r2SCAN+rVV10 gives amorphous Zr50La30Hf20 oxide (remark: a learned potential made the glass; this method failed its lab check; its conductivities tend to be low) a thermal conductivity (Allen-Feldman, 300 K) of 0.848 W/m·K and a thermal diffusivity α at 300 K of 0.355 mm²/s.

r2SCAN+rVV10 gives amorphous Ge5Se48Te47 (remark: a learned potential made the glass) a harmonic heat capacity at 500 K of 0.243 kJ/(kg K) and a harmonic heat capacity at 600 K of 0.244 kJ/(kg K).